| crystal | system | theory | remark | result |
|---|---|---|---|---|
| SiH2CH3_ad on the Si termination of tetragonal MoSi2(112) already bearing F adatoms at an areal density of 14.5 nm⁻² | supercell area of 1.24 nm² | rev-vdW-DF2 | the surface itself rearranges; the layer has a lower arrangement that the search missed; may include a further rebuilding of the surface | nearest-neighbour distance from adsorbate Si to surface Si 2.44 Å; r_max(C–H), adsorbate-internal bonds 1.10 Å; length of the C–Si bond in the adsorbed state 1.87 Å; length of the Si–H bond in the adsorbed state 1.49 Å |
| perovskite-structured BaTiO3 | monodomain P4mm phase under -2% (001) epitaxial strain, pseudocubic axes chosen so that a ≤ b, 0 K, lattice vectors fixed | PBEsol | the same calculation in r2SCAN+rVV10 missed its lab check; the cell is polar, so this may be a frozen ferroelectric's response | relative permittivity normal to the film between −1 and +1 MV/cm 23.5; through-thickness polarization induced by a 1 MV/cm field (polarity with the weaker response) 1.95 μC cm⁻²; stored energy density U (E = 1 MV/cm, out of plane, stiffer polarity) 0.96 J/cm³ |